{"compound": "WTaS2Se2", "space_group": "P3m1", "system": "+2.4% [1-100] uniaxial strain", "method": "PBE+D3(BJ)", "mean transverse strain [%]": -0.412}
{"compound": "wurtzite ZnTe", "system": "-2% [0001] uniaxial strain", "method": "PBEsol", "remark": "doubtful", "mean transverse strain [%]": 0.481}
{"compound": "Co6NbTa", "space_group": "P-6m2", "system": "-1.2% [0001] uniaxial strain", "method": "PBEsol", "mean transverse strain [%]": 0.304}
{"compound": "Zr3Si3N8", "space_group": "R3", "system": "+0.5% [0001] uniaxial strain", "method": "PBE", "mean transverse strain [%]": -0.147}
{"compound": "La2FeScO6", "space_group": "R-3", "system": "-1.5% uniaxial strain along [0001]", "method": "PBE", "remark": "doubtful: the run may have ended in a false, metastable or unconverged electronic or spin state", "mean transverse strain [%]": 0.437}
{"compound": "SnHfZn2O6", "space_group": "R3", "system": "-0.5% [11-20] uniaxial strain", "method": "PBEsol", "mean transverse strain [%]": 0.177}
{"compound": "MgZn", "space_group": "P63/mmc", "system": "+1.2% uniaxial strain along [0001]", "method": "PBE", "mean transverse strain [%]": -0.350}
{"compound": "WSeS", "space_group": "P-3m1", "system": "-1.2% [1-100] uniaxial strain", "method": "PBE+D3(BJ)", "mean transverse strain [%]": 0.200}
{"compound": "stannite SnZnCu2Se4", "system": "-3% [001] uniaxial strain", "method": "PBEsol", "mean transverse strain [%]": 1.213}
{"compound": "Sn5STe4", "space_group": "I4/mmm", "system": "+1.5% [001] uniaxial strain", "method": "PBE", "mean transverse strain [%]": -0.097}
{"compound": "Sn5Li13", "space_group": "P-3m1", "system": "+1.6% [1-100] uniaxial strain", "method": "r²SCAN", "mean transverse strain [%]": -0.228}
{"compound": "SnNaN", "space_group": "P63mc", "system": "-3% [0001] uniaxial strain", "method": "PBEsol", "mean transverse strain [%]": 0.278}